CsMgInAs2 (C2/m), neutral As vacancy (5-fold site), 30-atom cell by hybrid DFT (HSE06) → calculated largest spacing between adjacent energy levels near the Fermi level 1.040 eV, calculated ε(lowest unoccupied) − ε(highest occupied) 0.000 eV
Ga2Te2S3 (C2/m) by HSE06+D3(BJ) → calculated band gap 1.10 eV
La3Ag4Sn2Ge2 (C2/m) by DFT-PBEsol (remark: doubtful: it relaxed to a cell whose proportions differ from the given one's by over 8%) → atomic volume 22.8 A^3/atom
Cd3Zn2S2Te3 (R3m), (11-20) surface, 6.4 Å film by hybrid DFT (HSE06) → calculated band gap 2.47 eV